* Nb_2 on bare Ge(100)-p(2×2) with tilted (buckled) dimers, lowest total energy among the structures sampled, no cluster-surface reaction: rev-vdW-DF2 (remark: the same calculation in r2SCAN+rVV10 missed its lab check; may include a change of the surface itself; rests on an intact structure that is metastable against reacting with the surface; the program warned about an electronic state) cluster binding energy per atom with respect to atoms in vacuum (> 0 if bound) 5.98 eV
* 4-atom Mg cluster adsorbed on H-passivated Si(100)-2×1, one H bonded to every dimer atom, lowest total energy among the structures sampled, no cluster-surface reaction: HSE06+D3(BJ)//r2SCAN+rVV10 (remark: the same calculation in r2SCAN+rVV10 missed its lab check; rests on an intact structure that is metastable against reacting with the surface; the program warned about an electronic state) cluster binding energy per atom with respect to atoms in vacuum (> 0 if bound) 0.71 eV, reaction energy for dissociation into adsorbed fragments of 2 and 2 atoms 0.50 eV
* Ti_2 on OH-covered monoclinic HfO2(-111) (terminal OH: 2.3 nm⁻², bridging OH: 2.3 nm⁻²), energetically lowest form found, including reactive binding to the surface: HSE06+D3(BJ)//r2SCAN+rVV10 (remark: the same calculation in r2SCAN+rVV10 missed its lab check; it reacts with the surface, and a lower structure may well be missing) cluster binding energy per atom with respect to atoms in vacuum (> 0 if bound) 2.98 eV
* Sn_4/SiO2(101) (α-cristobalite, 2.4 OSiMe3 nm⁻², 2.4 OH nm⁻²), lowest total energy among the structures sampled, no cluster-surface reaction: DFT-PBEsol (remark: the same calculation in r2SCAN+rVV10 missed its lab check; the program warned about an electronic state) cluster binding energy per atom with respect to atoms in vacuum (> 0 if bound) 2.54 eV
* Fe4/MoS2 monolayer, freestanding, with 1 in 16 top S atoms vacant, lowest total energy among the structures sampled, no cluster-surface reaction: HSE06+D3(BJ)//r2SCAN+rVV10 (remark: the same calculation in r2SCAN+rVV10 missed its lab check; rests on an intact structure that is metastable against reacting with the surface) cluster binding energy per atom with respect to atoms in vacuum (> 0 if bound) 2.65 eV
* cluster of 3 Sb atoms on a single layer of 1T-PtSe2, lowest total energy among the structures sampled, no cluster-surface reaction: rev-vdW-DF2 (remark: the same calculation in r2SCAN+rVV10 missed its lab check) cluster binding energy per atom with respect to atoms in vacuum (> 0 if bound) 2.25 eV
* supported Sn_2 cluster on bare GaAs(110), lowest total energy among the structures sampled, no cluster-surface reaction: rev-vdW-DF2 (remark: the same calculation in r2SCAN+rVV10 missed its lab check; the program warned about an electronic state) cluster binding energy per atom with respect to atoms in vacuum (> 0 if bound) 2.86 eV
* 6-atom Sn cluster on Ru(0001) covered by a full monolayer of H in fcc hollow sites, lowest total energy among the structures sampled, no cluster-surface reaction: DFT-PBEsol (remark: the same calculation in r2SCAN+rVV10 missed its lab check; a larger cell may hold a lower, longer shape; rests on an intact structure that is metastable against reacting with the surface; the program warned about an electronic state) cluster binding energy per atom with respect to atoms in vacuum (> 0 if bound) 3.67 eV